First-principles data

With r²SCAN, we obtain for LiNiCl₃ in R3c a mass density of 3.14 g/cm³, a formation energy ΔEcp relative to the most competing phases of 53 meV per atom and a cohesive energy per atom of 3.44 eV/atom.
Calculations on Ta₂VPN in Cmcm with r²SCAN yield a mass density of 11.78 g/cm³, a formation energy ΔEcp relative to the most competing phases of 125 meV per atom, a cohesive energy per atom of 6.72 eV/atom and a total DOS at the Fermi energy of 0.58 per eV per atom.
With r²SCAN+U, we obtain for NiCr₂O₇ in P2₁ a mass density of 3.05 g/cm³ and a formation energy ΔEcp relative to the most competing phases of 33 meV per atom.
With LDA, we obtain for NiNbSe₃ in C2/m a mass density of 6.44 g/cm³ and a total DOS at the Fermi energy of 0.63 per eV per atom.
Measurements on CuFeO2 (R-3m) find a density of 5.41 g/cm³ (delafossite). With r²SCAN, we obtain for delafossite CuFeO₂ a mass density of 5.55 g/cm³, a formation energy ΔEcp relative to the most competing phases of 32 meV per atom and a cohesive energy per atom of 4.78 eV/atom.
With r²SCAN, we obtain for Ti₂TcAl in Fm3̄m a mass density of 5.97 g/cm³, a cohesive energy per atom of 5.32 eV/atom and a total DOS at the Fermi energy of 0.35 per eV per atom.
With r²SCAN, we obtain for Cr₂BeP in P2₁/m (ISPIN = 1) a mass density of 5.78 g/cm³, a cohesive energy per atom of 3.67 eV/atom and a total DOS at the Fermi energy of 0.95 per eV per atom.
Calculations on K3BiO4 in I-42m with PBE yield a mass density of 3.38 g/cm³ and a cohesive energy per atom of 3.48 eV/atom.
Calculations on Mg3NiFe2O8 in R-3m with r²SCAN+U yield a mass density of 4.33 g/cm³ and a formation energy ΔEcp relative to the most competing phases of 59 meV per atom.
Calculations on Rh₄Pt₄B in I4/mmm with PBE yield a mass density of 15.66 g/cm³, a formation energy ΔEcp relative to the most competing phases of 54 meV per atom, a cohesive energy per atom of 5.75 eV/atom and a total DOS at the Fermi energy of 1.91 per eV per atom.
With r²SCAN, we obtain for Ta2CN in R3m a mass density of 14.63 g/cm³, a formation energy ΔEcp relative to the most competing phases of 129 meV per atom, a cohesive energy per atom of 7.97 eV/atom and a total DOS at the Fermi energy of 0.40 per eV per atom.
With r²SCAN, we obtain for LiCuMgF6 in P-31c a mass density of 3.86 g/cm³ and a cohesive energy per atom of 4.09 eV/atom.
Calculations on YOs₂Ga₃ in Cmmm with r²SCAN yield a mass density of 11.02 g/cm³, a formation energy ΔEcp relative to the most competing phases of 173 meV per atom, a cohesive energy per atom of 5.09 eV/atom and a total DOS at the Fermi energy of 0.52 per eV per atom.
Calculations on AlVO₄ in F4̄3m (ISPIN = 1) with r²SCAN+U yield a mass density of 1.88 g/cm³.
With PBE, we obtain for UTc₂Sn in Fm3̄m a mass density of 12.47 g/cm³, a formation energy ΔEcp relative to the most competing phases of 28 meV per atom, a cohesive energy per atom of 5.87 eV/atom and a total DOS at the Fermi energy of 1.61 per eV per atom.
Calculations on TlAgCdSe2 in I-4m2 with r²SCAN+rVV10 yield a mass density of 7.63 g/cm³ and a cohesive energy per atom of 2.88 eV/atom.